First-principles data

hybrid DFT (HSE06) run on 2H-MoTe2 (P63/mmc), Cl on Te's site (remark: this charge state isn't settled) finished: distance from the Cl atom to its nearest neighbour, Mo (charge -1) = 2.42 Å, displacement of the Cl atom from the lattice site (charge -1) = 0.18 Å